First-principles data

## cubic-derived (Fm-3m) HfO₂ (110) film with 3 layers of metal ions and vacuum on both sides, bare surfaces, constrained to its original symmetry
HSE06 on r²SCAN+rVV10 geometries results
remark: not checked against measurements; keeps its phase only while its symmetry is held; the k-mesh can miss a band edge
E_vac − E_VBM averaged over both surfaces: 5.04 eV
electron affinity referenced to the mean vacuum level of the two surfaces: 1.52 eV
theoretical band gap E_g (counting any surface states): 3.52 eV

## free-standing ZrO₂ slab (parent phase: monoclinic P21/c, orientation: (111), cation layers: 3), exchange of one O for 2 F on both faces, 4 per face per 49 Å² cell
r²SCAN+rVV10 results
remark: the same calculation in HSE06 missed its lab check; the k-mesh can miss a band edge
ionisation energy I from bulk E_v (mean of top and bottom faces): 9.59 eV